Simulation summary

| Crystal | Case | Functional | Remark | ε(+2/+1) above E_V of bixbyite In2O3 [eV] | ε(+2/0) above E_V of bixbyite In2O3 [eV] |
|---|---|---|---|---|---|
| O vacancy near the interface between amorphous Al2O3 and bixbyite In2O3(001), Al2O3 on top | interface 1, depth 3.0 Å into a-Al2O3, 3 aluminum neighbors | r²SCAN | one site in one model; one charge is only metastable; not converged with the cell's size; a lower structure may be missing; the same calculation in HSE06 missed its lab check | 4.37 | 3.25 |